First-principles data

crystal  system  method  remark  transition-state energy relative to the separated reactants [eV]  activation energy Ea referenced to the adsorbed state [eV]  inhibitor-induced shift in transition-state energy (inhibited minus uninhibited surface, each at its best site) [eV]
OH-terminated hexagonal La2O3(0001) at a coverage of 10.0 OH nm⁻²  reaction O-H* + Hf(NMe2)4 → O-Hf(NMe2)3* + HNMe2 (Hf(NMe2)4 = tetrakis(dimethylamido)hafnium) at a full inhibitor layer of butanethiol (bound by BuSH + OH* → C4H9S* + H2O; 5.8 per nm²), 1.20 nm² cell  r²SCAN+rVV10  not checked against measurements; from a constrained structure, not a true saddle; the slab has a lower form; the surface has many forms, and lower ones may exist  10.18  10.81  11.91